Simulation summary

crystal & space group & case & functional & remark & ω_max(Γ) [cm⁻¹] \\
\hline
TiMoPd intermetallic & P4/nmm, #129 & same cell size and shape as VMoPd & DFT-HSE06 & without LO-TO splitting & 315 \\
indium gallium phosphide InGa2P3 & Cmc21, #36 & -2.4% isotropic strain within the (100) plane & DFT-r2SCAN & without LO-TO splitting & 405 \\